Within dielectric-dependent PBE0, amorphous Ga2Hf2O7 on GaN (remark: a learned potential made the glass) is found to have a calculated energy gap of the insulator of 5.597 eV. the Pm-3m LuPd(110)/Ama2 Sr$_{2}$GeSe$_{4}$(010) interface was studied in r²SCAN+rVV10 with HSE06 band edges (remark: this method failed a lab check: a barrier's change between two metals on one substrate), where its electron Schottky barrier equals 0.43 eV and its hole Schottky barrier equals 2.21 eV. a Ta$_{2}$Si contact to AlN(10-10) was studied in DFT (r2SCAN), where its γ$_{int}$ equals 2.87 J m⁻². Pt2Si on 4H-SiC(000-1) was studied in DFT (r2SCAN), where its γ$_{int}$ equals 1.45 J m⁻². a CoSn$_{2}$ contact to Ge(001) was studied in r²SCAN with HSE06 band edges (remark: this method failed its lab check), where its electron Schottky barrier equals 0.65 eV and its hole Schottky barrier equals 0.00 eV. a BaSi$_{6}$ contact to Si(001), with B segregation was studied in DFT (r2SCAN), where its γ$_{int}$ equals 0.48 J m⁻². Cmcm YSi(010) on top of P6$_{3}$/mmc LaSeF(10-12) was studied in r²SCAN+rVV10 (remark: this method failed a lab check: work of separation), where its ideal work of separation (W$_{sep}$) equals 1.44 J m⁻². a P-4m2 InGaP$_{2}$(100) [zincblende (110)]/I-42d ZnSiAs$_{2}$(110) junction was studied in r²SCAN+rVV10 with HSE06 band edges (remark: not checked against measurements), where its hole barrier from the film into the substrate equals -0.23 eV and its electron barrier from the substrate into the film equals -0.14 eV.